[HSE06 on r2SCAN geometries] amorphous InGaZnO4, O atom (bonded to 2 In, 1 Ga and 1 Zn at 1.89 to 2.19 Å), defect-free, quenched sample 1 (remark: such values missed their lab check; a learned potential made the glass): ¹⁷O quadrupole coupling constant (C_Q) = 2.67 MHz